La4CuNiO8 in Cmmm | r²SCAN (remark: doubtful: it includes the strain energy of another functional's geometry) | E_mix (ref. La2CuO4 and La2NiO4, both I4/mmm) 6.836 meV/atom